DFT results

ThScIn₂Sn₄ in P4/mmm, tetragonal | r2SCAN+rVV10 | maximum phonon frequency ω_max at the Gamma point (no NAC) 167 1/cm | lowest optical phonon frequency 59 1/cm | frequency of Sc vibrating in phase with its periodic images 130 1/cm
CaAg₂Au₃ in P6/mmm, hexagonal | r2SCAN meta-GGA | maximum phonon frequency ω_max at the Gamma point (no NAC) 187 1/cm | lowest optical phonon frequency -54 1/cm
Sn2OF2 in C2/m | r2SCAN+rVV10 | maximum phonon frequency ω_max at the Gamma point (no NAC) 638 1/cm | dominant Raman peak position (120–400 cm⁻¹ window) 208 1/cm | scattering efficiency S of the strongest band at Raman shifts from 120 to 400 cm⁻¹ 489.8 10⁻⁹ per cm and steradian | combined scattering efficiency of all Raman peaks from 120 to 400 cm⁻¹ (longitudinal optical phonons omitted) 1323.3 10⁻⁹ per cm and steradian | Raman area ratio A_peak/A_total (strongest peak within 120–400 cm⁻¹ over full spectrum) 22 %
Li₂ReRuP₂ in P4̄m2, tetragonal | r2SCAN meta-GGA | maximum phonon frequency ω_max at the Gamma point (no NAC) 388 1/cm | lowest optical phonon frequency 139 1/cm | rms vibrational wavenumber 282 1/cm
Ti₃CdB₄ in R3̄m, rhombohedral | r2SCAN meta-GGA | maximum phonon frequency ω_max at the Gamma point (no NAC) 903 1/cm | lowest optical phonon frequency 77 1/cm | rms vibrational wavenumber 493 1/cm
KPtTl in Pnma, orthorhombic | r2SCAN meta-GGA | maximum phonon frequency ω_max at the Gamma point (no NAC) 148 1/cm
potassium metaborate (KBO₂) in R3̄c, rhombohedral | r2SCAN meta-GGA | maximum phonon frequency ω_max at the Gamma point (no NAC) 1548 1/cm | scattering efficiency S of the strongest band at Raman shifts from 120 to 400 cm⁻¹ 4.3 10⁻⁹ per cm and steradian | combined scattering efficiency of all Raman peaks from 120 to 400 cm⁻¹ (longitudinal optical phonons omitted) 12.7 10⁻⁹ per cm and steradian | Raman area ratio A_peak/A_total (strongest peak within 120–400 cm⁻¹ over full spectrum) 6 %
cesium hexafluorovanadate(V) (CsVF₆) in R3̄, rhombohedral | r2SCAN meta-GGA | maximum phonon frequency ω_max at the Gamma point (no NAC) 666 1/cm | dominant Raman peak position (120–400 cm⁻¹ window) 326 1/cm | scattering efficiency S of the strongest band at Raman shifts from 120 to 400 cm⁻¹ 51.6 10⁻⁹ per cm and steradian | combined scattering efficiency of all Raman peaks from 120 to 400 cm⁻¹ (longitudinal optical phonons omitted) 82.0 10⁻⁹ per cm and steradian | Raman area ratio A_peak/A_total (strongest peak within 120–400 cm⁻¹ over full spectrum) 21 %